Simulation summary

r2SCAN+rVV10 gives a free-standing (110) film of 16 cation layers cut from zinc blende (F-43m) AlN (indexed on a 4.4 × 4.4 × 4.4 Å cell, bare) (remark: not checked against measurements) a surface stress along the cell's 3.08 Å edge (positive if tensile) of -1.86 N/m, a surface stress perpendicular to the cell's 3.08 Å edge (positive if tensile) of 0.14 N/m and a magnitude of the shear surface stress along the cell's 3.08 Å edge of 0.01 N/m.